Calculated properties

At the DFT-PBEsol level, wurtzite Ga<sub>0.75</sub>Sc<sub>0.25</sub>N containing 8.33 at.% gadolinium relative to total cations (zero pressure, one Ga<sub>32</sub>Sc<sub>12</sub>Gd<sub>4</sub>N<sub>48</sub> SQS, single-domain state) (remark: not checked against measurements) shows a 33 component of the piezoelectric stress tensor e of 1.88 C/m², a 31 component of the piezoelectric stress tensor e of -0.54 C/m², a 15 component of the piezoelectric stress tensor e of -0.28 C/m² and an e31,f of -1.55 C/m².

According to binary-encounter-Bethe (BEB) theory on Hartree-Fock orbitals with an ωB97M-V threshold, gaseous GaCl(OH)2 (name: chlorodihydroxogallium) (remark: not checked against measurements) has a ⟨σ<sub>ion</sub> v⟩ for Maxwellian electrons at kT_e = 2 eV of 8.2e-17 m³/s, a ⟨σ<sub>ion</sub> v⟩ for Maxwellian electrons at kT_e = 3 eV of 9.6e-16 m³/s, a ⟨σ<sub>ion</sub> v⟩ for Maxwellian electrons at kT_e = 5 eV of 8.1e-15 m³/s and a ⟨σ<sub>ion</sub> v⟩ for Maxwellian electrons at kT_e = 10 eV of 5e-14 m³/s.

At the LC-ωPBE-D3(BJ)/SMD//B3LYP-D4 with no outer waters level, the aqueous conversion of [Cu(C2H8N2)(H2O)]⁺ (distorted trigonal planar, singlet, ligand bound by 2 amine N) to [Cu(C2H8N2)(H2O)2]⁺ (tetrahedral, singlet, ligand bound by 2 amine N) (balanced by liquid water; ligand, in any protonation state: ethylenediamine) (remark: not checked against measurements) shows a standard free energy change ΔG° at 25 °C of 12.6 kJ mol⁻¹.

At the HSE06 ΔSCF on r2SCAN+rVV10 geometries level, a Ga atom (bonded to 3 C, and to O of the surface) of intact adsorbed GaMe3 on amorphous InGaZnO<sub>4</sub> with 6.9 OH groups/nm² (adsorbate coverage of 0.86 per nm²) (remark: its lab check passed, but had no case like this; one small patch, and a learned potential made the glass; the surface is metastable, as it has a lower form; its calibration, in a metal, may not carry over; at best metastable, as a reacted form is lower) shows a Ga 2p3/2 core-level binding energy (CLBE, from the surface's pre-adsorption vacuum level, aligned to one measured peak) of 1121.10 eV.

At the r2SCAN-D4//ωB97X-D3(BJ) level, the gas-phase IrF<sub>6</sub>···BCl<sub>3</sub> adduct formed prior to ligand exchange to IrClF<sub>5</sub> and BCl<sub>2</sub>F (2S + 1 = 4) (remark: not checked against measurements; strong spin-orbit coupling is left out) shows a H − H(separated reactants) at 298 K of 61.4 kJ mol⁻¹.

At the harmonic transition-state theory on rev-vdW-DF2 level, the reaction AlH(CH3)Br* → AlHBr* + CH3* on Al-terminated γ-TiAl(110) (remark: this method missed its lab check on barriers) shows a decadic logarithm of the forward rate coefficient in s⁻¹ at 200 °C of 8.1, a decadic logarithm of the forward rate coefficient in s⁻¹ at 300 °C of 8.8, a decadic logarithm of the forward rate coefficient in s⁻¹ at 400 °C of 9.4, a log10 of the reverse rate coefficient in s⁻¹ per surface site at 300 °C, for unit coverages of the reacting species of 11.6 and a log10 of the reaction probability per incident gas molecule at 300 °C of 0.0.

At the DFT-PBEsol level, HfO<sub>2</sub>:Y (6.25 cat%) in the monoclinic P21/c phase with compensating V_O on 1.56% of sites (zero stress, one Hf<sub>30</sub>Y<sub>2</sub>O<sub>63</sub> special quasirandom structure (SQS)) shows an average clamped static dielectric constant of 18.1, a smallest principal static relative permittivity, strain-clamped of 15.0, a second-largest principal static permittivity at constant strain of 18.8 and a highest principal static relative permittivity at constant strain of 20.4.

At the r2SCAN ΔSCF on r2SCAN+rVV10 geometries level, a surface Co atom (bonded to 9 Co, and to C and N of the adsorbate; level with the adsorbate-free surface's top heavy atom) beside the adsorbed product of the step aniline → NHPh* + H* (aniline dissociates at a bond to H) on adsorbate-free Co(0001) (adsorbate coverage of 1.19 per nm²) (remark: its lab check passed, but had no case like this; the product may have lower forms; about the mean of a spin-split line) shows a Co 2p3/2 CLS relative to the substrate component of -0.07 eV, a Co 2p3/2 initial-state shift vs. the substrate line of -0.01 eV and a Co 2p3/2 core-level shift from the substrate line (final-state part only) of -0.06 eV.

At the HSE06 on r2SCAN geometries level, an O atom (bonded to 3 In; 3.08 Å from the defect) at an O vacancy holding two H (charge +2; as one H on metal and a hydroxyl; the missing O was bonded to 2 In and 1 Ga; nearest metals In at 2.1 Å, In at 2.4 Å, Ga at 2.4 Å, Ga at 3.2 Å and Zn at 3.5 Å) in amorphous In-Ga-Zn oxide (In:Ga:Zn = 3:1:2) (remark: such values missed their lab check; a learned potential made the glass) shows a ¹⁷O quadrupolar coupling constant C_Q of 6.37 MHz.

According to DFT-r2SCAN, the Rh-rich (1 0 0) antiphase boundary with displacement vector 1/2[1 -1 1] in CsCl-type RhAl has an excess volume per area (against the perfect crystal with as many atoms) of 0.26 Å, a minimum Al-Al distance of 2.98 Å, a d<sub>min</sub>(Al-Rh) of 2.50 Å and a minimum Rh-Rh distance of 2.84 Å.

According to r2SCAN+rVV10, TiCl<sub>4</sub> adsorbed on bare bixbyite-structured In<sub>2</sub>O<sub>3</sub>(111) (undissociated, 0.56 molecules/nm²) (remark: partly dissociated, with a bond stretched by over 18%; at best metastable, as a reacted form is lower in r2SCAN+rVV10; a bond of the surface opens) has a q<sub>ads</sub> (Bader, net) of -0.28 e and a shift in the local vacuum level above the surface upon adsorption of 0.55 eV.

According to DFT-r2SCAN, carborundum (P6<sub>3</sub>mc) (4H, compression ∥ [2-1-10], uniaxial stress condition) has a lateral strain in the [0001] direction at 0.8% axial compression of 0.1 %, a lateral strain in the [0001] direction at 2% axial compression of 0.1 %, a lateral strain in the [0001] direction at 4% axial compression of 0.3 %, a lateral strain in the [0001] direction at 6% axial compression of 0.4 %, a lateral strain in the [0001] direction at 8% axial compression of 0.5 % and a lateral strain in the [0001] direction at 10% axial compression of 0.6 %.

According to RPBE, Al_Pd–V_Pd defect complex in Pd<sub>2</sub>Al<sub>3</sub> (P-3m1) (remark: the same calculation in r2SCAN missed its lab check on diffusion in compounds; a lower path may exist) has a migration barrier perpendicular to the c axis of 1.69 eV, an activation enthalpy of diffusion perpendicular to c, ΔH<sub>f</sub> + ΔH<sub>m</sub>, at stoichiometry and 300 °C of 2.88 eV, an activation energy for basal migration, measured from the lowest-lying metastable configuration on the path of 1.55 eV, a migration barrier along c of 2.30 eV, an activation enthalpy for diffusion parallel to c, ΔH<sub>f</sub> + ΔH<sub>m</sub>, at stoichiometry and 300 °C of 3.48 eV and a c-direction migration barrier E<sub>m</sub> (reference: lowest metastable intermediate on the path) of 2.17 eV.

According to harmonic transition-state theory on rev-vdW-DF2, CCCC* → 2 C2* on Al/Co-terminated CoAl(110) (remark: this method missed its lab check on barriers) has a decadic logarithm of the forward rate coefficient in s⁻¹ at 200 °C of -3.8, a decadic logarithm of the forward rate coefficient in s⁻¹ at 300 °C of -0.9 and a decadic logarithm of the forward rate coefficient in s⁻¹ at 400 °C of 1.2.

At the B3LYP-D4/C-PCM with 12 explicit outer waters level, aqueous [MoO2(C2H4NO2)(OH)(H2O)] (octahedral, singlet, ligand bound by 1 amine N and 1 carboxyl O; ligand, in any protonation state: glycinate) shows a number of H-bonds accepted by the solute from the outer waters of 6.

According to HSE06-D3(BJ)//r2SCAN+rVV10, the reaction O-H* + AlMe2(OiPr) → O-AlMe2* + iPrOH (AlMe2(OiPr) = isopropoxodimethylaluminium) on amorphous SiO<sub>2</sub> with 4.1 OH/nm² (supercell area of 1.45 nm²) (remark: not checked against measurements; one patch of a glass that a learned potential made; the slab has a lower form) has a reaction energy with the products still adsorbed, referenced to the separated reactants of -2.04 eV, an E(separated products) − E(separated reactants) of -1.17 eV and an E<sub>des</sub> of the gaseous product of 0.87 eV.